When monoclinic Sr2Bi2O2Te3(010) (C2/m, #12) (6.4 Å film) is calculated with r2SCAN, the surface energy is 0.68 J/m². We ran HSE06 on orthorhombic La3AuAg3(100) (Imm2, #44) (9.3 Å film) (remark: doubtful: it includes the strain energy of another functional's geometry) and found that its surface energy is 0.83 J/m².